r²SCAN predicts that Ca₃Pd₂Ga₉ (Immm, #71) has a density of 6.19 g/cc, an energy relative to the most stable decomposition products of 2 meV per atom, an E_coh of 3.46 eV/atom and a DOS at the Fermi level of 0.27 per eV per atom. r2SCAN+rVV10 gives SrMg₆Al₂ (R3̄m, #166) a cell volume per atom of 25.6 A^3/atom.